According to PET-OMAD-S (machine-learned potential), SrCaAuBi (F$\bar{4}$3m, No. 216) has an E$_{form}$ of -0.83 eV/atom.
According to r²SCAN, SrPd$_{4}$Ag (F$\bar{4}$3m, No. 216) has a density of states within about 0.2 eV of the Fermi energy of 0.608 states/eV per atom, an isotropically averaged Drude plasma energy of 4.194 eV and an orientation-averaged ρλ product of 13.63 10⁻¹⁶ Ω m².
According to HSE, Pd$_{2}$In$_{3}$ (P$\bar{3}$m1, No. 164) (remark: doubtful: the k-mesh, or the interpolation on it, may be too coarse; without LO-TO splitting) has an ω$_{max}$(Γ) of 185 1/cm.
According to HSE, Cs$_{2}$CoS$_{2}$F (P$\bar{3}$m1, No. 164) (+2.25% axial strain in the [0001] direction) has a calculated min. direct gap of 2.280 eV, an energy relative to the unstrained structure of 3.231 meV/atom and a stress along the uniaxial loading direction (positive for tension) of 2.086 GPa.
At the DD-PBE0 level, Rb$_{2}$Li$_{2}$MgZnSe$_{4}$ (C222, No. 21) shows a calculated electronic band gap of 3.79 eV.
According to GGA-PBEsol, LaAu$_{2}$Zn$_{2}$B (P4/mmm, No. 123) has an incompressibility of 116 GPa.
At the PET-OMat-S (machine-learned potential) level, TiNb$_{3}$Ru (R3m, No. 160) shows a shear modulus (VRH average) of 49.88 GPa, a Hill-averaged Young's modulus of 136.8 GPa, a highest Γ-point phonon frequency of the simulation cell of 247.1 1/cm, an alloy formation enthalpy from the R$\bar{3}$m parent compounds Ti$_{4}$Ru and Nb$_{4}$Ru of 24.75 meV/atom, a VRH Poisson's ratio of 0.372 and a longitudinal wave velocity of the polycrystalline aggregate of 5.402 km s⁻¹.
According to HSE, Li$_{2}$Tl$_{2}$SSe$_{3}$ (C2, No. 5) has a calculated electronic band gap of 1.73 eV.
According to r²SCAN, TiCuZn (P4mm, No. 99) has an intrinsic resistivity at 300 K of 25.0 uOhm cm.
According to GGA-PBEsol, TaCu$_{5}$ (Cmmm, No. 65) has a lowest ω$_{opt}$(Γ) (< 0 if imaginary) of 102.7 1/cm.
According to HSE12, NbAuAl (P6$_{3}$/mmc, No. 194) has an elastic constant C$_{33}$ of 271.7 GPa, an elastic constant C$_{44}$ of 79.95 GPa, a VRH Poisson's ratio of 0.298, a longitudinal wave velocity of the polycrystalline aggregate of 5.188 km s⁻¹, a polycrystalline shear wave velocity of 2.783 km s⁻¹ and a θ$_{D}$ from the mean sound velocity of 362.9 K.
According to HSE, InGaAlP3 (P3m1) has a calculated min. direct gap of 1.990 eV.
According to GGA-PBEsol, Sc$_{3}$AlO$_{6}$ (R$\bar{3}$, No. 148) has a θ$_{D}$ from the mean sound velocity of 719.5 K.
According to AM05, Fe$_{3}$PbGe$_{2}$ (P$\bar{6}$m2, No. 187) has a calculated electronic band gap of 0.00 eV.
At the HISS+SOC level, SrPb5Te6 (C2/m) (on the lattice of SrSn5Te6) shows a calculated electronic band gap of 0.61 eV.
At the r²SCAN level, CsRbAl$_{2}$S$_{4}$ (C2, No. 5) shows a V/N of 30.1 A^3/atom.